First-principles data

Compound	Space group	Functional	Result
EuCd2I6	R-3m, #166	r²SCAN+rVV10	m(Eu) 6.91 μ_B
YPtZn	Cmcm, #63	DFT-r2SCAN	number of electrons in occupied 4d states per Y atom 2.2; yttrium 4d band centre (filled states only, Fermi level at zero) -2.63 eV; number of electrons in occupied 5d states per Pt atom 9.1; platinum 5d band centre (filled states only, Fermi level at zero) -3.57 eV; number of electrons in occupied 3d states per Zn atom 10; zinc 3d band centre (filled states only, Fermi level at zero) -7.47 eV
hexagonal Li3Sb	P63/mmc	DFT-r2SCAN	ΔE_f -0.74 eV per atom
CsAgPb2F8	P2/m	DFT-HSE06	calculated bandgap 0.00 eV